r²SCAN run on LuPt2B [P6222] finished: first-neighbor distance r(Pt–B) = 2.06 Å, first-neighbor distance r(Lu–B) = 2.94 Å
r²SCAN run on Ag4SnBi [#216] finished: shortest Ag–Ag distance = 2.82 Å, first-neighbor distance r(Ag–Sn) = 3.30 Å, first-neighbor distance r(Ag–Bi) = 3.31 Å
r2SCAN+rVV10 run on CaGa2Sb2 [#166] finished: shortest Ga–Ga distance = 2.43 Å, first-neighbor distance r(Ga–Sb) = 2.69 Å, first-neighbor distance r(Ca–Sb) = 3.21 Å
r²SCAN run on TaVCo [#38] finished: first-neighbor distance r(V–Co) = 2.34 Å, shortest V–V distance = 2.40 Å, first-neighbor distance r(Ta–Co) = 2.77 Å
r2SCAN+U+rVV10 run on nickel trifluoride (NiF3) [#12] finished: first-neighbor distance r(Ni–F) = 1.79 Å
r²SCAN run on KMgNiIO6 [P312] finished: first-neighbor distance r(I–O) = 1.90 Å, first-neighbor distance r(Mg–O) = 2.08 Å, first-neighbor distance r(Ni–O) = 2.08 Å, first-neighbor distance r(K–O) = 2.85 Å
r2SCAN+rVV10 run on CsRbNpCl6 [P-31c] finished: first-neighbor distance r(Np–Cl) = 2.61 Å, first-neighbor distance r(Rb–Cl) = 3.27 Å, first-neighbor distance r(Cs–Cl) = 3.52 Å
r²SCAN run on Sc5Mg4Ti [#123] finished: first-neighbor distance r(Sc–Ti) = 3.02 Å, first-neighbor distance r(Sc–Mg) = 3.19 Å
r2SCAN+rVV10 run on Na3Sr2PaS6 [#12] finished: first-neighbor distance r(Pa–S) = 2.65 Å, first-neighbor distance r(Na–S) = 2.86 Å, first-neighbor distance r(Sr–S) = 2.94 Å
r²SCAN run on CaAg4Al8 [#139] finished: shortest Al–Al distance = 2.67 Å, first-neighbor distance r(Ag–Al) = 2.68 Å, first-neighbor distance r(Ca–Al) = 3.24 Å
r2SCAN+rVV10 run on Ag3SbTe3 [#148] finished: first-neighbor distance r(Ag–Te) = 2.81 Å, first-neighbor distance r(Sb–Te) = 3.05 Å
r2SCAN+rVV10 run on Hg2Sb3Cl [#15] finished: first-neighbor distance r(Hg–Sb) = 2.70 Å, first-neighbor distance r(Hg–Cl) = 2.88 Å
r²SCAN run on CoAu5Zn6 [#12] finished: first-neighbor distance r(Co–Zn) = 2.61 Å, first-neighbor distance r(Au–Zn) = 2.64 Å
r²SCAN run on Sr3Zn2 [#71] finished: shortest Zn–Zn distance = 2.54 Å, first-neighbor distance r(Sr–Zn) = 3.28 Å
r2SCAN+rVV10 run on C15H20O2 [#9] finished: first-neighbor distance r(C–H) = 1.08 Å, first-neighbor distance r(C–O) = 1.22 Å, shortest C–C distance = 1.39 Å
r²SCAN run on Tl3HSe2O8 [C2/m] finished: first-neighbor distance r(H–O) = 1.21 Å, first-neighbor distance r(Se–O) = 1.63 Å, first-neighbor distance r(Tl–O) = 2.85 Å
r2SCAN+rVV10 run on La8Bi3Te4Se [#166] finished: first-neighbor distance r(La–Se) = 3.14 Å, first-neighbor distance r(La–Bi) = 3.24 Å, first-neighbor distance r(La–Te) = 3.24 Å
r²SCAN run on ScNi6P4 [P-6m2] finished: first-neighbor distance r(Ni–P) = 2.19 Å, first-neighbor distance r(Sc–P) = 2.73 Å
r²SCAN run on AcGaWO6 [P312] finished: first-neighbor distance r(W–O) = 1.92 Å, first-neighbor distance r(Ga–O) = 1.98 Å, first-neighbor distance r(Ac–O) = 2.54 Å
r²SCAN run on ScPd2Ge [#63] finished: first-neighbor distance r(Pd–Ge) = 2.52 Å, first-neighbor distance r(Sc–Ge) = 2.85 Å
r2SCAN+U run on MgNiGa4O8 [#160] finished: first-neighbor distance r(Ga–O) = 1.89 Å, first-neighbor distance r(Mg–O) = 1.94 Å, first-neighbor distance r(Ni–O) = 2.03 Å
r2SCAN+rVV10 run on GaBrCl [C2/m] finished: first-neighbor distance r(Ga–Br) = 2.30 Å, first-neighbor distance r(Ga–Cl) = 2.34 Å
r2SCAN+rVV10 run on Gd3UO4Br4 [#38] finished: first-neighbor distance r(Gd–O) = 2.26 Å, first-neighbor distance r(U–O) = 2.32 Å, first-neighbor distance r(Gd–Br) = 3.14 Å
r²SCAN run on CaIrGa4 [#63] finished: first-neighbor distance r(Ir–Ga) = 2.46 Å, shortest Ga–Ga distance = 2.68 Å, first-neighbor distance r(Ca–Ga) = 2.96 Å